Computed values

Crystal  Symmetry  Case  Functional  Remark  Result
SiH3SiH2 adsorbed on Ni-terminated δ-Ni2Si(100) (axes b < a < c) precovered with 5.7 CO per nm²  -  1.05 nm² cell  r2SCAN+rVV10//rev-vdW-DF2  the same calculation in rev-vdW-DF2 missed its lab check on clean surfaces; the layer rearranges into a higher form than its reference, and a lower one may exist; a bond is so stretched that an adsorbate may be little more than its pieces  adsorption energy penalty vs. the clean surface (positive = weaker binding) 1.47 eV
β-Si3N4(0001) (NH2: 6.0 nm⁻², NH: 6.0 nm⁻²)  -  band of the symmetric N-H stretch of hydrogen-bonded NH2 bonded to Si (one mode per cell) at the reacting site after the step Ru(dmbd)(CO)3 → Ru(dmbd)(CO)2* + CO (dmbd = 2,3-dimethylbutadiene), 1.5 nm² surface cell  GGA-PBEsol  not checked against measurements; the product may have lower forms  IIR per cell (E ⊥ surface) 4.1 km/mol
alpha-Al2O3  R-3c, rhombohedral  Zn_{Al}–H_{i} center, total magnetic moment 2 μB for q = +2 and 1 μB for q = +1  HISS + one-dimensional multiphonon theory with HSE06 coupling  it has rearranged away from the named sites; one vibration describes it poorly; such values missed their lab check badly, and real capture can be far faster  hole capture cross section by direct multiphonon emission at 300 K for the defect in charge state +1 7.4e-20 cm²
O-vacancy defect in an a-In-Sn-O film composition of In:Sn = 1:1 (atomic)  -  Fermi level at the conduction band edge, relative to ½O2  HSE06 (relaxed in HSE06)  a learned potential made the glass; not checked against measurements  site-to-site variation (standard deviation) of ΔHf for the defect with charge +2 0.69 eV
reaction Rh(Cp)* + O* → Rh(cyclo[CCHCHCHCH])* + OH* on Rh(111)  -  -  harmonic transition-state theory on optB88-vdW//rev-vdW-DF2  the same calculation in rev-vdW-DF2 missed its lab check on barriers; an adsorbate's ring lies on the surface, and has nearly left its metal  log10(k_rev/s⁻¹) at 300 °C, per site at unit coverages 2.5
ZnO, layered hexagonal, buckling suppressed by constraint, Si dopant on 4.17% and compensating V_cation on 4.17% of cation sites  -  σ = 0, single SQS configuration, Zn44Si2O48  r2SCAN+rVV10  the same calculation in HSE06 missed its lab check  theoretical energy gap (counting any defect levels) 1.32 eV
the aqueous conversion of [VO(C6H6O7)(OH)(H2O)] (distorted octahedral, singlet, ligand bound by 1 alcohol O and 2 carboxyl O, protonated at carboxyl O ×2) to [VO(C6H7O7)(OH)2] (octahedral, singlet, ligand bound by 1 alcohol OH and 2 carboxyl O, protonated at carboxyl O ×2 and coordinated alcohol O)  -  balanced by liquid water; ligand, in any protonation state: citrate  r2SCAN-D4/SMD//B3LYP-D4 with no outer waters  not checked against measurements  ΔG°(25 °C) 12.9 kJ mol⁻¹
gaseous AlMe(iBu)  -  name: isobutyl(methyl)aluminium  binary-encounter-Bethe (BEB) theory on G0W0 levels//ωB97X-D3(BJ)  not checked against measurements  k_ion (Maxwellian electrons, kBT = 2 eV) 9.7e-16 m³/s; k_ion (Maxwellian electrons, kBT = 3 eV) 5.8e-15 m³/s; k_ion (Maxwellian electrons, kBT = 5 eV) 3.2e-14 m³/s; k_ion (Maxwellian electrons, kBT = 10 eV) 1.5e-13 m³/s